Simulation summary

compound  system  functional  center-to-ligand Se-H separation [Å]  selenium–nitrogen distance [Å]  H–Se–N angle [°]
gaseous SeH(hmds)  name: (bis(trimethylsilyl)amido)hydridoselenium  ωB97X-D3(BJ)  1.475  1.849  98